DFT results

1. anatase TiO2 with 1 Bi for Ti and 1 F for O in 8 formula units, lowest arrangement found, stress-free, space group Cm, the ideal anatase cell's axes a ≤ b, single domain at 0 K and fixed strain: LDA (remark: the same calculation in r2SCAN+rVV10 missed its lab check; functionals give different space groups; the cell is polar, so this may be a frozen ferroelectric's response) lowest principal static k-value 26.4, intermediate principal value of the static permittivity tensor 35.6, largest eigenvalue of the static dielectric tensor 90.2
2. aqueous SiF2-O in the ring SiF2O(SiH2O)4, initial state, bond at the dash not yet attacked: B3LYP-D4/C-PCM d(Si–O) for the bond to the leaving group 1.596 Å
3. gaseous Mo(PMe3)2, name: bis(trimethylphosphine)molybdenum: ωB97M-V//ωB97X-D3(BJ) cation relaxation energy (E_relaxed − E_neutral geometry) -0.10 eV
4. amorphous SiO2 surface bearing 4.1 OH groups per nm², reaction OH* + aniline → NHPh* + H2O (surface group's replacement), periodic surface cell, 1.45 nm²: transition-state theory on rev-vdW-DF2//r2SCAN+rVV10 (remark: not checked against measurements; a higher saddle may lie on the way; one patch of a glass that a learned potential made) log10(k/s⁻¹) from the adsorbed state at 100 °C -6.6, log10(k/s⁻¹) from the adsorbed state at 200 °C -2.6, log10(k/s⁻¹) from the adsorbed state at 300 °C -0.1, log10(k/s⁻¹) from the adsorbed state at 400 °C 1.7
5. amorphous 1:1:4 indium-gallium-zinc oxide, Zn atom (bonded to 4 O; 3.55 Å from the defect) at interstitial H (charge -1; as H on metal; nearest metals Zn at 1.7 Å, In at 1.9 Å, Zn at 2.5 Å, In at 2.9 Å and Zn at 3.2 Å): HSE06 on r2SCAN geometries (remark: such values missed their lab check; a learned potential made the glass; usually not the lowest form at this charge) QCC C_Q for Zn-67 -36.7 MHz
6. a-Si3N4 slab terminated by NH2 (4.3 nm⁻²) and NH (4.3 nm⁻²), (cyclopentadienyl)tris(dimethylamido)hafnium adsorbed on a full inhibitor layer of acetic acid (bound by AcOH + NH2* → C2H3O2* + NH3; 4.3 per nm²), simulation cell cross-section 1.16 nm²: transition-state theory on ωB97M-V//r2SCAN+rVV10 (remark: not checked against measurements; one patch of a glass that a learned potential made; the slab has a lower form; with estimated vibrations) k_B T² d ln k_des/dT for molecular desorption at 250 °C 0.89 eV, log10(k_des/s⁻¹) for molecular desorption at 150 °C 8.5, log10(k_des/s⁻¹) for molecular desorption at 250 °C 10.6, log10(k_des/s⁻¹) for molecular desorption at 350 °C 11.9
7. amorphous SiOCN with 11 at.% H (Si40O40N18C10H14 model), one H2 molecule, at one cell's bottleneck, in a ring of 8 Si, 1 C, 2 N and 5 O atoms, centred 2.15 Å from the nearest atom of the undisturbed glass, closest contact H to H 2.09 Å, at the transition state: r2SCAN+rVV10 (remark: the glass is a bond-switching model; the top is approximate, as no saddle converged) atoms-in-molecules (AIM) net molecular charge 0.00 e, bond length r of the molecule 0.743 Å, displacement of the most displaced atom of the amorphous host 0.10 Å, distortion energy of the glass matrix 0.01 eV
8. amorphous 1:3:2 indium-gallium-zinc oxide, Zn atom (with a share of the trapped electrons; neighbours O at 1.97 and 2.02 Å; nearest metal In at 2.72 Å; 1.66 Å from the defect) at an O vacancy (charge 0; the missing O was bonded to 1 In, 1 Ga and 1 Zn; nearest metals Zn at 1.7 Å, In at 2.0 Å, Ga at 2.6 Å, Zn at 3.2 Å and Ga at 3.6 Å): HSE06 on r2SCAN geometries (remark: such values missed their lab check; a learned potential made the glass) QCC C_Q for Zn-67 37.3 MHz, η (EFG) 0.38
9. surface reaction CHCCCH2CHC(ads) + O(ads) → CHCCCHCHC(ads) + OH(ads) on Rh(211): optB88-vdW//rev-vdW-DF2 (remark: not checked against measurements) energy change of the surface reaction, each species adsorbed on its own -0.19 eV
10. Zn_Ga defect in a free-standing GaS monolayer: HSE06 (remark: such values missed their lab check) charge-state transition level (+1/0) referenced to the VBM 0.88 eV, charge-state transition level (+1/0) under the CBM 2.36 eV, (+1/0) charge transition level relative to the vacuum level -5.89 eV, charge-state transition level (0/-1) referenced to the VBM 1.27 eV, charge-state transition level (0/-1) under the CBM 1.97 eV, (0/-1) charge transition level relative to the vacuum level -5.50 eV
11. clean Ge(100)-p(2×2) with buckled dimers, GeH4 adsorbed, simulation cell cross-section 1.28 nm²: r2SCAN+rVV10 change in the surface-normal dipole moment per cell on adsorption, positive if its positive end is on the vacuum side 0.23 e Å, shift in the adsorption energy due to zero-point vibrations 0.02 eV, entropy of adsorption in the harmonic approximation at 250 °C and 1 bar -121 J/(mol K)
12. interstitial H in amorphous In-Ga-Zn oxide (In:Ga:Zn = 2:1:2), mean over samples: r2SCAN (remark: a learned potential made the glass; the activation energy is too high, to judge by measurements) activation energy for long-range migration out of the deepest trap site, charge +1 1.31 eV
13. alpha-quartz GeO2 (P3121), N on O's site, charge 0, spin 1/2, about C1 symmetry, nucleus: O with 2 Ge at 1.74 to 1.75 Å, 2.84 Å from the atom with the most spin: PBEsol on HSE06 geometries ¹⁷O Fermi contact term 0.45 MHz, ¹⁷O dipolar hyperfine coupling T (A∥ = a_iso + 2T) -3.81 MHz, eQV_zz/h at the ¹⁷O nucleus -7.15 MHz, atomic spin population (Voronoi partitioning) 0.020 electrons
14. InGaZnO4 in the amorphous state, H atom (neighbours Ga at 1.62 Å (which has 3 O), Ga at 1.88 Å (3 O); nearest O at 2.63 and 2.64 Å; H at 2.26 Å) at an O vacancy holding two H (charge 0; as two H on metals; the missing O was bonded to 2 Ga and 1 Zn; nearest metals Ga at 1.7 Å, Ga at 1.9 Å, Zn at 2.0 Å, Zn at 3.8 Å and In at 3.9 Å): HSE06 on r2SCAN geometries (remark: such values missed their lab check, which had only other elements; a learned potential made the glass) nuclear quadrupole coupling constant C_Q of ²H 0.074 MHz, η (EFG) 0.26
15. V3Si (#223), randomly distributed Si vacancies, 6.2 defects per 100 lattice sites, i.e. 25% of the Si sublattice: r2SCAN on PBEsol geometries (remark: many defects may have changed form on relaxing) approximate relative contribution of vanadium to the PDOS at E_F 100 %, approximate relative contribution of silicon to the PDOS at E_F 0.0 %
16. SiI2N(C(CH3)(NCH3))(CH3)(a) fragmentation to SiIN(C(CH3)(NCH3))(CH3)(a) + I(a) on (111)-oriented NiSi2 with a terminating layer of Si: rev-vdW-DF2 (remark: this method missed its lab check; no saddle was found on the path) activation energy along the proposed path, from the adsorbed reactant 0.00 eV
17. pristine RuAl (110) facet, S atom (bonded to 2 Ru and Al of the surface) of reacted COS (split into CO (on Ru) and S (on Al and Ru)), at a coverage of 1.00/nm²: r2SCAN on r2SCAN+rVV10 geometries (remark: other products may be lower) Bader charge on S in the ground state -0.75 e, Bader atomic charge q(S) in the core-hole final state, hole charge counted -0.62 e, Bader electron gain ΔN of the adsorbate in response to core ionization (overestimates the transferred charge) 0.89
18. non-crystalline Ga-Zn oxide of metal composition Ga:Zn = 1:2, O atom (bonded to 1 Ga and 2 Zn; 1.63 Å from the defect) at interstitial H (charge -1; as a hydroxyl; nearest metals Ga at 2.4 Å, Zn at 2.5 Å, Zn at 2.5 Å, Zn at 2.6 Å and Zn at 3.0 Å): LAK on r2SCAN geometries (remark: such values missed their lab check; a learned potential made the glass; it may ionize in a larger cell; metals trap two of the electrons, and in HSE06 such forms are almost never as stable as charge +1) electric quadrupole coupling constant C_Q of the O-17 nucleus 3.33 MHz
19. amorphous 4:2:3 indium-gallium-zinc oxide, In atom (bonded to 5 O; 3.26 Å from the defect) at an O vacancy holding two H (charge +2; as one H on metal and a hydroxyl; the missing O was bonded to 4 In; nearest metals In at 2.1 Å, In at 2.3 Å, In at 2.6 Å, In at 2.6 Å and In at 3.3 Å): r2SCAN (remark: not checked against measurements; a learned potential made the glass; without the cell's charged background, about 0.2 eV higher per unit of positive charge; with the core hole its sign may differ) initial-state indium 1s core-electron binding energy minus its mean value in the film without defects 0.10 eV, initial-state ΔBE(In 1s) vs. the same atom without the defect 0.19 eV
20. reaction Al(N(CH3)2)(iPr-amd)* → Al(iPr-amd)* + N(CH3)2* on Al/Co-terminated CoAl(110), iPr-amd: N,N'-diisopropylacetamidinate: optB88-vdW//rev-vdW-DF2 (remark: this method puts whole depositions too far uphill) energy change of the surface reaction, each species adsorbed on its own 0.25 eV
21. the reaction Ru(cymene)(tmm)* → Ru(tmm)* + cymene* on Ru(0001), cymene: p-cymene, tmm: trimethylenemethane: rev-vdW-DF2 (remark: DFT didn't follow the whole path; the saddle is mainly another motion than the bond's breaking) Ru-C separation at the saddle point for the dissociating bond 2.23 Å, magnitude of the TS imaginary frequency with the slab atoms held fixed 69 cm⁻¹, transition-state net Bader charge of the adsorbate -0.21 e, ΔE_ZPE‡ for the forward reaction -0.07 eV
22. Cd adatom on free-standing DV-graphene with 4 rim C atoms exchanged for O: rev-vdW-DF2 on r2SCAN+rVV10 geometries (remark: not checked against measurements) penetration barrier through the sheet from the landing site 2.91 eV
23. interstitial O at the coincidence interface of tetragonal MoSi2(110) with bcc Ta(110), energetically preferred interstitial position, 1.06 nm² per solute atom, surface-cell ratio 3:7, rotation angle 24.7°, 1.4% and -3.1% strain applied to Ta: r2SCAN (remark: not checked against measurements; an idealized interface, with no sites tried inside the Ta) segregation energy relative to an interstitial site in bulk MoSi2 (negative = favourable) -5.12 eV
24. gaseous Fe(allyl)2, name: bis(allyl)iron: ωB97M-V//ωB97X-D3(BJ) energy of the rearranged cation relative to the cation at the neutral geometry -0.89 eV
25. loss of one H atom from adsorbed CH3CH2CH2CH2 to the Co(0001) surface, leaving CH3CH2CH2CH* and H*: rev-vdW-DF2 (remark: not checked against measurements) energy change of the surface reaction, each species adsorbed on its own -0.11 eV
26. the reaction SiHI2* → SiHI* + I* on Si-terminated hexagonal MoSi2(10-11): harmonic transition-state theory on rev-vdW-DF2 (remark: this method missed its lab check on barriers; the surface itself rearranges; an adsorbate has partly split) base-10 logarithm of the forward reaction rate constant in s⁻¹ at 200 °C 10.9, base-10 logarithm of the forward reaction rate constant in s⁻¹ at 300 °C 11.2, base-10 logarithm of the forward reaction rate constant in s⁻¹ at 400 °C 11.4
27. Si (#227), Ta on an interstitial site at the Frank sessile partial dislocation of interstitial type, Burgers vector 1/3⟨111⟩, line along ⟨110⟩, fault plane (111), core structure: 5/7 ring, with every atom fourfold, one defect per 15.4 Å of line: r2SCAN (remark: not checked against measurements) ε(+1/0) − E_VBM,bulk at the core 0.26 eV, ε(+2/+1) − E_VBM in the bulk 0.13 eV, ε(+1/0) − E_VBM in the bulk 0.27 eV, ε(0/-1) − E_VBM in the bulk 0.65 eV
28. vacuum-separated ZrO2 (111) slab containing 5 cation layers and constructed from the monoclinic structure (space group P21/c), exchange of one O for 2 Cl on both faces, 1 per face per 49 Å² cell: PBEsol on r2SCAN+rVV10 geometries (remark: not checked against measurements) γ_surf (mean of both faces, relative to the crystal and free HCl and H2O at 0 K) 0.8 J m⁻², total energy referenced to the monoclinic (P21/c) bulk crystal and isolated HCl and H2O at T = 0 K 253.5 meV per cation, E_sub per substitution of 2 Cl for one O on the pristine slab, using HCl and producing H2O (negative when energetically favoured) -1.422 eV, absolute value of the vacuum-level discontinuity across the film 0.34 eV
29. bare copper(111), reaction Hf(NEtMe)4 → Hf(NEtMe)3* + NEtMe* (Hf(NEtMe)4 = tetrakis(ethylmethylamido)hafnium) at a full inhibitor layer of 3-hexyne (bound by hexyne → C6H9* + ½ H2; 2.7 per nm²), simulation cell cross-section 1.48 nm²: r2SCAN+rVV10 (remark: not checked against measurements; an unconfirmed saddle) ΔE_TS (vs. separated reactants) 2.04 eV, E_a from the adsorbed state 2.85 eV, inhibitor-induced shift in transition-state energy (inhibited minus uninhibited surface, each at its best site) 3.56 eV
30. the reaction TaCl5* → TaCl4* + Cl* on Al-terminated Al3Ta(110): RPBE//rev-vdW-DF2 (remark: this method puts whole depositions too far uphill; the program warned about an electronic state) energy change of the surface reaction, each species adsorbed on its own -0.95 eV
31. bare NiSi (010) substrate (Pnma axes, b < a, c), Si atom (bonded to 2 H and I, and to Si of the surface) of intact adsorbed SiH2I2, at a coverage of 0.89/nm²: r2SCAN on r2SCAN+rVV10 geometries (remark: the thin slab distorts; the surface is metastable, as it has a lower form; partly dissociated, with a bond stretched by over 18%; at best metastable, as a reacted form is lower) Bader charge on Si in the ground state 1.45 e, Bader atomic charge q(Si) in the core-hole final state, hole charge counted 0.51 e, Bader electron gain ΔN of the adsorbate in response to core ionization (overestimates the transferred charge) 0.96
32. α-Al2O3 (R-3c), P on Al's site, neutral, 1e20 defects/cm³: r2SCAN + T-matrix and Boltzmann transport (remark: this method missed its lab check) ⟨τ_ph-def⁻¹⟩ at 2 THz (IFC perturbation only) 0.55 ns⁻¹, ⟨τ_ph-def⁻¹⟩ at 3 THz (IFC perturbation only) 3.2 ns⁻¹, ⟨τ_ph-def⁻¹⟩ at 4 THz (IFC perturbation only) 13 ns⁻¹, ⟨τ_ph-def⁻¹⟩ at 6 THz (IFC perturbation only) 160 ns⁻¹, ⟨τ_ph-def⁻¹⟩ at 8 THz (IFC perturbation only) 160 ns⁻¹, ⟨τ_ph-def⁻¹⟩ at 12 THz (IFC perturbation only) 140 ns⁻¹